compound, symmetry, system, functional, result
Na3Ga(HPO4)(PO4)(OH), C2/m, electrons, r2SCAN with spin–orbit coupling, "Seebeck coefficient (1e+18 cm⁻³ doping, 600 K) -494 uV/K; Seebeck coefficient (1e+19 cm⁻³ doping, 600 K) -298 uV/K; Seebeck coefficient (1e+20 cm⁻³ doping, 600 K) -124 uV/K"
monoclinic CaVF4, C2/c, at 300 kelvin, r2SCAN+U, Λ_median of heat-carrying phonons 8.9 nm; median group velocity of heat-carrying phonons 3.1 km/s; τ_median of heat-conducting phonons 2.9 ps
orthorhombic TlF3, Pnma, -, r²SCAN, rms atomic displacement of thallium per Cartesian direction at 298 K 0.084 Å; rms atomic displacement of fluorine per Cartesian direction at 298 K 0.111 Å
monoclinic ZnZrNb2O8, P2, -, r²SCAN, elastic stiffness constant C46 -10.2 GPa